First-principles data

AlAu6Pd2 (space group C2/m), (110) surface, thickness t = 11.6 Å; HSE06 (remark: doubtful: it includes the strain energy of another functional's geometry); surface energy γ: 1.2 J/m²
Au2NiSc3 (space group P-3m1), point defect Pt_Au (site 3 of 3), 25% Pt doping; LDA; density of states within about 0.4 eV of the Fermi energy: 0.777 states/eV per atom
PbN2S2 (space group P2_12_12_1), point defect V_N^{0} (1-fold site), 40-site supercell; HSE06; calculated HOMO-LUMO energy gap ΔEHL: 1.118 eV; total magnetic moment per cell: 1 Bohr magnetons; maximum local spin moment: 0.406 Bohr magnetons
CuAu2Pd5 (space group Pbam), point defect V_Cu^{0}, 32-site supercell; r2SCAN; density of states within about 0.4 eV of the Fermi energy: 1.037 states/eV per atom
CuZr2Hf (space group P4/mmm); PBEsol (remark: without LO-TO splitting); highest-frequency Γ mode without LO–TO splitting: 181 cm⁻¹
In2NiPt3La2 (space group P3m1), (11-20) surface, thickness t = 9.1 Å; HISS; work function Φ: 3.6 eV
Al7Rh2Cu2 (space group C2/m); PET-OMat-S (machine-learned potential); modulus of rigidity (Hill average): 55.57 GPa; Young's modulus (Voigt–Reuss–Hill average): 144.2 GPa; maximum phonon frequency at Γ (simulation cell): 394.1 cm⁻¹; νH: 0.297; aggregate compressional wave velocity VP: 5.954 km/s; polycrystalline transverse sound velocity: 3.198 km/s
HgAu2O4 (space group I4_1/a); MACE-MPA-0 (machine-learned potential); stiffness matrix element C44: 36.35 GPa; maximum phonon frequency at Γ (simulation cell): 573.0 cm⁻¹; νH: 0.341; aggregate compressional wave velocity VP: 3.367 km/s; polycrystalline transverse sound velocity: 1.655 km/s; ΘD (elastic): 229.4 K